Task: estimate the ωB97X-D3(BJ) result for the association complex formed by MoCl4 and Zn(C2H5)2 in the gas phase before they exchange ligands to yield Mo(C2H5)Cl3 and Zn(C2H5)Cl (on the triplet surface).
Answer: Mo-Cl distance (bond that the reaction breaks) 2.27 Å, Mo-Cl Mayer bond order (bond that the reaction breaks) 1.01, Zn-C distance (bond that the reaction breaks) 2.07 Å, Zn-C Mayer bond order (bond that the reaction breaks) 0.62, Mo-C distance (bond that the reaction forms) 2.45 Å and Mo-C Mayer bond order (bond that the reaction forms) 0.44

Task: estimate the ωB97X-D3(BJ) result for the transition state for formation of MoO2(SiCl3)Cl and SiCl4 from MoO2Cl2 and Si2Cl6 by homogeneous vapor-phase silylation (reaction path with 2S+1 = 1).
Answer: Mo-Cl distance (breaking bond) 2.52 Å, Mo-Cl Mayer bond order (breaking bond) 0.57, Si-Si distance (breaking bond) 2.62 Å, Si-Si Mayer bond order (breaking bond) 0.55, Mo-Si distance (forming bond) 2.85 Å and Mo-Si Mayer bond order (forming bond) 0.34

Task: estimate the ωB97X-D3(BJ) result for the transition state of the gas-phase ligand exchange MoOCl4 + AlH(CH3)2 → MoH(O)Cl3 + Al(CH3)2Cl (singlet path, step 2 of 2).
Answer: Mo-Cl distance (bond that the reaction breaks) 2.94 Å, Mo-Cl Mayer bond order (bond that the reaction breaks) 0.33, Al-H distance (bond that the reaction breaks) 1.82 Å, Al-H Mayer bond order (bond that the reaction breaks) 0.21, Mo-H distance (bond that the reaction forms) 1.76 Å and Mo-H Mayer bond order (bond that the reaction forms) 0.66

Task: estimate the ωB97X-D3(BJ) result for gaseous MoCl2(CO)2⁻ (doublet, anion of: dicarbonyldichloromolybdenum).
Answer: Mo-Cl distance (center to ligand) 2.378 Å, Mo-C distance (center to ligand) 1.888 Å, C-Mo-C angle 75 degrees, C-Mo-Cl angle 108 degrees and Cl-Mo-Cl angle 135 degrees